Simulation summary

| Crystal | Symmetry | Functional | Highest polar LO phonon frequency [cm^-1] |
|---|---|---|---|
| RbBi(SCN)4 | P21212 | r²SCAN | 2107 |
| barium neodymium zinc oxide (BaNd2ZnO5) | I4/mcm, #140 | r²SCAN | 657 |